DFT results

| compound | symmetry | functional | lattice parameter a [angstrom] | c-axis length [angstrom] | crystal density [g/cm^3] | average nearest-neighbor distance [angstrom] |
|---|---|---|---|---|---|---|
| CuZnHgBSe4 | I-4 | DFT-HSE06 | 5.654 | 10.55 | 6.458 | 2.243 |